Computed values

Task: estimate the Buckingham (force field) result for bronze-phase TiO2 (+2% strain applied along the [010] axis).
Answer: elastic strain energy 4.236 meV atom⁻¹ and uniaxial stress (tension positive) 5.585 GPa

Task: estimate the Stillinger-Weber (force field) result for zinc-blende ZnSe (space group F-43m) (+3% biaxial strain in the (001) plane, other dimensions held).
Answer: elastic strain energy 18.37 meV atom⁻¹ and direction-averaged in-plane stress σ_ip (positive for tension) 4.241 GPa

Q: What does PET-OMat-S (machine-learned potential) give for ordered Ga0.5Al0.5P (space group P3m1, No. 156) (-1.5% strain applied along the [11-20] axis)?
A: The elastic strain energy is 1.895 meV atom⁻¹ and the uniaxial stress (tension positive) is -1.963 GPa.

Task: estimate the DFT (PBEsol) result for HfZr2GeO8 (space group I-4, No. 82) (ε_biax = +0.5% in the (001) plane).
Answer: elastic strain energy 0.754 meV atom⁻¹ and direction-averaged in-plane stress σ_ip (positive for tension) 2.495 GPa

Q: What does SevenNet-0+D3(BJ) (machine-learned potential) give for CdHgSTe (space group P3m1, No. 156) (uniaxial ε_[0001] = +1%, ε_⊥ = 0)?
A: The elastic strain energy is 0.603 meV atom⁻¹ and the uniaxial stress (tension positive) is 0.631 GPa.

Q: What does DFT (PBEsol) give for ordered Sn0.25Si0.75 (space group P-4m2, No. 115) (applied [100]–[001] shear of +1.8%)?
A: The elastic strain energy is 1.327 meV atom⁻¹ and the τ is 1.016 GPa.

Task: estimate the DFT-LDA result for spinel CdAl2O4 (-1.6% strain applied along the [001] axis).
Answer: elastic strain energy 0.921 meV atom⁻¹ and uniaxial stress (tension positive) -1.776 GPa

Task: estimate the MACE-MPA-0 (machine-learned potential) result for Mo3Al5 (space group P4/mmm, No. 123) (applied [110]–[001] shear of +4.5%).
Answer: elastic strain energy 6.790 meV atom⁻¹ and τ 3.205 GPa

Task: estimate the MACE-MPA-0 (machine-learned potential) result for CuPt-ordered GaP0.5As0.5 (-1.5% strain applied along the [0001] axis).
Answer: elastic strain energy 1.917 meV atom⁻¹ and uniaxial stress (tension positive) -1.844 GPa

Task: estimate the TPSS result for a sheet of C (under an in-plane biaxial strain of +4.8%).
Answer: elastic strain energy 137.1 meV atom⁻¹ and average in-plane stress σ_2D (+ tensile, − compressive) 15.84 N/m

Q: What does PBE+D3(BJ) give for ordered Hf0.6Zr0.4S2 (space group P-3m1, No. 164) (applied [1-100]–[11-20] shear of +3%)?
A: The elastic strain energy is 3.522 meV atom⁻¹ and the τ is 1.739 GPa.

Task: estimate the MACE-MPA-0 (machine-learned potential) result for Ni (space group Fm-3m, No. 225) (ε_biax = +1.5% in the (111) plane).
Answer: elastic strain energy 6.399 meV atom⁻¹ and direction-averaged in-plane stress σ_ip (positive for tension) 6.041 GPa

Q: What does r2SCAN meta-GGA give for Ge2Si (space group P3m1, No. 156) (-1% strain applied along the [11-20] axis)?
A: The elastic strain energy is 1.183 meV atom⁻¹ and the uniaxial stress (tension positive) is -1.579 GPa.

Task: estimate the DFT (PBE) result for WAs2 (space group C2/m, No. 12) (-2.4% biaxial strain in (010), no Poisson relaxation) (remark: doubtful).
Answer: elastic strain energy 26.01 meV atom⁻¹

Q: What does DFT (PBE) give for AlB7N8 (space group Cm, No. 8) (ε_biax = +3% in the (001) plane)?
A: The elastic strain energy is 28.30 meV atom⁻¹ and the direction-averaged in-plane stress σ_ip (positive for tension) is 22.39 GPa.

Q: What does DFT (PBEsol) give for In2GaAlO6 (space group R3) (-1.5% biaxial strain in the (0001) plane)?
A: The elastic strain energy is 6.790 meV atom⁻¹ and the direction-averaged in-plane stress σ_ip (positive for tension) is -6.641 GPa.